harmonic transition-state theory on RPBE//rev-vdW-DF2 predicts that the reaction Ir(EtCp)(cod)* → Ir(cyclo[CCH2CH2CHCHCH2CH2CH])(EtCp)* + H* on Ir(111) precovered with 7.4 O per nm² (1.61 nm² cell, cod: 1,5-cyclooctadiene) (remark: any barrier to entering the layer is left out; may be too fast, as any rise to the separated fragments isn't counted) has a decadic logarithm of the reactive sticking coefficient at 300 °C in the absence of blocking by the layer of -22.3.

ωB97M-V//ωB97X-D3(BJ) gives electron-induced heterolytic cleavage of gas-phase B(SH) into the B cation and the SH anion (remark: not checked against measurements) a 0 K thermochemical threshold energy of 10.16 eV.